Calculated properties

The (0001) facet of SrCu (#194) was studied in RPA, on RPBE's structures, where its CO adsorption energy E_ads calculated within the random-phase approximation (RPA) equals -0.35 eV.
The (001) facet of Ca₂NiAl₄Sn₂ (#139) was studied in RPA, on RPBE's structures, where its CO adsorption energy E_ads calculated within the random-phase approximation (RPA) equals -0.17 eV.
The (101̄0) facet of Zr₅PdSb₃ (#193) was studied in RPA, on RPBE's structures, where its CO adsorption energy E_ads calculated within the random-phase approximation (RPA) equals -1.90 eV.
The (001) facet of ZrGa (#141) was studied in RPA, on RPBE's structures, where its CO adsorption energy E_ads calculated within the random-phase approximation (RPA) equals -1.34 eV.
Within RPA, on RPBE's structures, the (0001) surface of Hf3Al3C5 (P63/mmc) is found to have a CO adsorption energy E_ads calculated within the random-phase approximation (RPA) of -1.41 eV.
Within RPA, on RPBE's structures, the (110) facet of KCuO (#139) (sites: 1) (remark: relaxed again to a volume 9% larger than its try's) is found to have a CO adsorption energy E_ads calculated within the random-phase approximation (RPA) of 0.05 eV.
The (112̄0) facet of NbRh₃Al₂ (#164) (sites: 2) was studied in RPA, on RPBE's structures, where its CO adsorption energy E_ads calculated within the random-phase approximation (RPA) equals -1.22 eV.
The (101̄4) facet of TiMoC₂ (#166) was studied in RPA, on RPBE's structures, where its CO adsorption energy E_ads calculated within the random-phase approximation (RPA) equals -0.08 eV.